Computed values

Formula & Case & Theory & Remark & E_TS − E_IS, with the reactants adsorbed separately as the initial state [eV] \\
\hline
the reaction MoOF4* + B* → MoOF3* + BF* on Mo(110) & - & optB88-vdW//rev-vdW-DF2 & the same calculation in rev-vdW-DF2 missed its lab check & 0.66 \\
conversion of SiH4* and Br* to SiH3* and HBr* on the Si-terminated (210) facet of TiSi (unit cell with b < c < a) & - & RPBE//rev-vdW-DF2 & only an estimate, as no saddle converged & 1.44 \\
the reaction ZrCl4* + H* → ZrCl3* + HCl* on Si-terminated ZrSi2(021) (axes c < a < b) & - & optB88-vdW//rev-vdW-DF2 & the same calculation in rev-vdW-DF2 missed its lab check; the saddle is mainly another motion than the bond's breaking & 1.51 \\
the reaction Ir(EtCp)(chd)* + O* → Ir(cyclo[CH2CHCHCHCHCH])(EtCp)* + OH* on Ir(211) & chd: 1,3-cyclohexadiene & r2SCAN+rVV10//rev-vdW-DF2 & the same calculation in rev-vdW-DF2 missed its lab check; a much lower path may exist & 1.92 \\
Ni(TMEDA)Cl2* conversion to Ni(TMEDA)Cl* by reaction with AlH2* (by-product AlH2Cl*) on the Al/Ni-terminated NiAl(110) slab & tmeda: tetramethylethylenediamine & RPBE//rev-vdW-DF2 & the saddle is only one stage's, and another may be higher; DFT didn't follow the whole path & 0.16 \\
the reaction CH2CNC* + O* → CHCNC* + OH* on Ru(10-15) & - & r2SCAN+rVV10//rev-vdW-DF2 & the same calculation in rev-vdW-DF2 missed its lab check & 2.15 \\
elementary step SiCl* + H* → HCl* + Si* on tetragonal WSi2(112) with Si termination & - & RPBE//rev-vdW-DF2 & - & 1.54 \\
reaction Ta(N(CH3)2)2* + H* → Ta(N(CH3)2)* + HN(CH3)2* on Al-terminated Al3Ta(110) & - & optB88-vdW//rev-vdW-DF2 & the same calculation in rev-vdW-DF2 missed its lab check; the saddle is only one stage's, and another may be higher; DFT didn't follow the whole path & 1.25 \\
the reaction Si2H6* + Br* → SiH3SiH2* + HBr* on Si-terminated TaSi2(10-12) & - & rev-vdW-DF2 & this method missed its lab check; an adsorbate has partly split & 1.39 \\
the reaction BF* + H* → HF* + B* on Rh(111) & - & rev-vdW-DF2 & this method missed its lab check & 2.42 \\
the reaction CH2CN* + O* → CHCN* + OH* on Co(0001) & - & RPBE//rev-vdW-DF2 & - & 1.27 \\
reaction Mo(N(CH3)2)* + H* → Mo* + HN(CH3)2* on Si-terminated hexagonal MoSi2(10-11) & - & optB88-vdW//rev-vdW-DF2 & the same calculation in rev-vdW-DF2 missed its lab check; the saddle is only one stage's, and another may be higher; DFT didn't follow the whole path & 1.71 \\
N$_{2}$H$_{4}$* + F* → NH$_{2}$NH* + HF* on the Mo/N-terminated β-Mo$_{2}$N(001) surface & - & RPBE//rev-vdW-DF2 & a lower minimum lies just before the saddle & 1.13 \\
TiH(CH3)Cl2* + H* → Ti(CH3)Cl2* + H2* over the Al-terminated γ-TiAl (110) surface & - & rev-vdW-DF2 & this method missed its lab check; the saddle is only one stage's, and another may be higher; DFT didn't follow the whole path & 1.57 \\
the reaction Al(C2H5)* + H* → Al* + C2H6* on Al-terminated RuAl(100) & - & optB88-vdW//rev-vdW-DF2 & the same calculation in rev-vdW-DF2 missed its lab check; a lower minimum lies just before the saddle & 1.42 \\
surface step Ti(CH3)* + H* → Ti* + CH4* over Al-terminated Al3Ti(110) & - & RPBE//rev-vdW-DF2 & the saddle is only one stage's, and another may be higher; DFT didn't follow the whole path & 0.23 \\
the reaction CH3C(CH2)N* + O* → CH3C(CH)N* + OH* on Ni(111) & - & RPBE//rev-vdW-DF2 & - & 1.33 \\
surface reaction BH3(ads) + F(ads) → BH2(ads) + HF(ads) on W(110) & - & optB88-vdW//rev-vdW-DF2 & the same calculation in rev-vdW-DF2 missed its lab check & 1.75 \\